1. Nb3Bi (Pm-3n), Pb substituting for Bi, 1 in 8: PBEsol density of states within about 0.4 eV of the Fermi level 0.792 states/eV per atom
2. stannite Cu2HgGeS4 (I-42m), Pb substituting for Hg, 1 in 4: BEEF-vdW substitution energy -0.4 eV
3. KSr2Nb3O9 (potassium strontium niobium oxide) (P-3m1, #164): r2SCAN lattice constant a 5.692 Å, lattice constant c 6.964 Å
4. Ca2Cd2P3 (C2/m): r2SCAN volume 22 Å³ per atom
5. Au3CuIn intermetallic (P2_1/c, #14), (001) surface plane, thickness t = 16.6 Å: PET-MAD-S 1.6 (machine-learned potential) surface energy 0.9 J/m²
6. Sr3ZrFe2O9 (strontium zirconium iron oxide) (P-3m1, #164), neutral v_O center (next to 1 Fe and 1 Zr), 45-atom simulation cell: r2SCAN density of states within about 0.4 eV of the Fermi level 0.112 states/eV per atom, spin polarisation near the Fermi level 4.05 %, net spin moment of the cell 26 μB, largest spin moment on one atom 3.777 μB
7. Al2Ti2GeO9 (C2/m, #12), F_O center (site 1 of 7), substituted fraction x = 1/18: HSE06 substitution energy 0.3 eV
8. HfPd6Al intermetallic (P4/mmm, #123): r2SCAN density of states within about 0.4 eV of the Fermi level 0.407 states/eV per atom
9. LiFeO3 (lithium iron oxide) (Pnna, #52), (100) surface plane, thickness t = 7.1 Å: r2SCAN (remark: not the ground state) ionization potential 7.1 eV
10. RhPt5 intermetallic (Cmmm, #65), (100) surface plane, thickness t = 7.8 Å: PBEsol surface energy 2.3 J/m²
11. B19 MoRh (Pmma), (001) surface, 4.8 Å film: HSE06 calculated band gap 0.0 eV [observed: bulk MoRh (phase not stated): band gap = 0 eV (a metal, no gap)]
12. ordered In0.25Al0.75N (P2_1, #4), C_N center (site 1 of 4), substituted fraction x = 1/16: HISS (remark: doubtful) calculated widest gap near the Fermi level 2.383 eV